Simulation summary

| crystal | case | method | remark | defect level (+1/-1) above E$_V$ of 4H-SiC [eV] |
|---|---|---|---|---|
| an O vacancy with added F near the interface of SiO2 on 4H-SiC(11-20) | 0.6 Å into the amorphous SiO2 from interface 1 | TASK | one site in one model; the same calculation in HSE06 missed its lab check | 2.10 |